Computed values

Q: What does r2SCAN+rVV10 give for a surface Mo atom (bonded to 10 Mo, and to W of the adsorbate; level with the adsorbate-free surface's top heavy atom; one of 2 alike) beside reacted WCl5 (split into ClW (on Mo) and 4 × Cl (on Mo)) on bare Mo(110) (coverage 0.89 per nm²) (remark: other products may be lower)?
A: The minimum Mo–Mo bond length is 2.66 Å, the longest Mo–Mo bond length is 3.20 Å and the distance from surface Mo to the bonded W atom of the adsorbate is 2.46 Å.